Calculated properties

crystal  symmetry  case  functional  lowest optical phonon at the zone centre (negative if imaginary) [cm⁻¹]
In$_2$Al$_3$As$_5$  I-4m2, No. 119  -  PBEsol  44.37
KAuSe$_2$  P4/mbm, No. 127  -  BEEF-vdW  17.94
Ta$_2$Se$_3$  P2$_1$/m, No. 11  -2% biaxial strain parallel to (010)  PBEsol  81.78
WRu2In  P4/mmm  -  PBEsol  102.7
Ta$_5$Mn  P4/mmm, No. 123  -  PBEsol  63.42
CsRbSn$_2$O$_3$  R-3m, No. 166  (10-10)-plane biaxial strain: -2.4%, cell clamped out of plane  HSE06  49.44
FeAu$_2$Rh  I-4m2, No. 119  4 GPa  r2SCAN  118.3
PdO2F  C2221  -  HSE06  84.06